Calculated properties

## cubic Ni3MgO4 (space group Pm-3n, cubic)
rigid-ion Morse (force field) results
lowest Γ-point phonon frequency excluding acoustic modes (imaginary reported as negative): -282.6 cm^-1